clean α-Al2O3(0001) slab, surface Al atom (bonded to 3 O, and to N of the adsorbate; 0.2 Å above the adsorbate-free surface's top heavy atom) beside intact adsorbed N2, coverage = 0.73/nm2
functional: r2SCAN ΔSCF on r2SCAN+rVV10 geometries
core-level Al 2p3/2 binding-energy shift (relative to the substrate's own line): 0.30 eV
initial-state part of the Al 2p3/2 shift (relative to the substrate's own line): -0.18 eV
final-state (screening) part of the Al 2p3/2 shift (relative to the substrate's own line): 0.48 eV